First-principles data

compound  space group  system  functional  remark  result
diamond-cubic Ge  Fd-3m  Mg migration by the interstitial mechanism, path: the lowest for long-range travel, charge +2  DFT-r2SCAN  this method missed its lab check  migration volume (positive if pressure raises the barrier) 5.4 Å³; slope of the migration barrier with tensile biaxial strain in the (001) plane -32 meV/%; slope of the migration barrier with tensile strain under uniaxial stress along [110] (minimum over orientations) -32 meV/%; slope of the migration barrier with tensile strain under uniaxial stress along [110] (maximum over orientations) 1 meV/%
ordered Hf0.5Zr0.5O2  Pc  B_i migration, an ordered alloy, path: the lowest for long-range travel along one line, charge +3  DFT-r2SCAN  a rival form or path lies close; not checked against measurements  migration volume (positive if pressure raises the barrier) -1.3 Å³; slope of the migration barrier with tensile biaxial strain in the (001) plane -15 meV/%; slope of the migration barrier with tensile strain under uniaxial stress along [100] 0 meV/%
C  Fd-3m  Mg_i migration, path: the lowest for long-range travel, charge +2  DFT-r2SCAN  this method missed its lab check  migration volume (positive if pressure raises the barrier) 1.4 Å³; slope of the migration barrier with tensile biaxial strain in the (001) plane -68 meV/%; slope of the migration barrier with tensile strain under uniaxial stress along [110] (minimum over orientations) -176 meV/%; slope of the migration barrier with tensile strain under uniaxial stress along [110] (maximum over orientations) 108 meV/%
rock-salt TiN  Fm-3m  O migration by the vacancy mechanism, path: the lowest for long-range travel, on N's site, paired with a vacancy of N  RPBE  a rival form or path lies close; not checked against measurements  migration volume (positive if pressure raises the barrier) 6.5 Å³; slope of the migration barrier with tensile biaxial strain in the (001) plane (minimum over orientations) -210 meV/%; slope of the migration barrier with tensile biaxial strain in the (001) plane (maximum over orientations) -123 meV/%; slope of the migration barrier with tensile strain under uniaxial stress along [100] (minimum over orientations) -99 meV/%; slope of the migration barrier with tensile strain under uniaxial stress along [100] (maximum over orientations) -28 meV/%